Calculated properties

AuHf (001) surface (space group P4/nmm), 6.3 Å film
functional: rMS-RPBEl
work function: 4.1 eV

HfAlC2 (110) surface (space group P4/mmm), 11.3 Å film
functional: MGGAC
work function: 4.4 eV